DFT results

Crystal; Symmetry; System; Functional; Remark; Energy of substitution [eV]
rutile-type zirconia; -; Hf_{Zr} center, 1 of 8 replaced; PET-OMAD-S (machine-learned potential); -; -0.3
germanium selenide; -; C_{Ge} center in a sheet, in-plane εxx = εyy = +0.75%, 1/16 substitution; PBE; doubtful: it includes the strain energy of another functional's geometry; 3.6
AlN; Fm-3m; C substituting for N, 1 in 16; PBE+D4; doubtful: it includes the strain energy of another functional's geometry; 4.6
β-silicon nitride; No. 176; Al_{Si} center, 1 of 12 replaced; PBE+D3; doubtful: it includes the strain energy of another functional's geometry; 1.2
BiSbTe3; -; Mn_{Bi} center in a sheet, 1 of 4 replaced; r2SCAN; doubtful: it includes the strain energy of another functional's geometry; 0.1
zinc metastannate; No. 155; Bi_{Sn} center, 1 of 8 replaced; PET-OMat-S+D3(BJ) (machine-learned potential); -; 2.5
beta-tungsten disilicide; -; In_{Si} center, 1 of 18 replaced; AM05; doubtful: it includes the strain energy of another functional's geometry; 2.3
Ti5Ge3; P63/mcm; Mg substituting for Ti (8-fold site), 1 in 20; PET-OMat-S (machine-learned potential); -; 1.6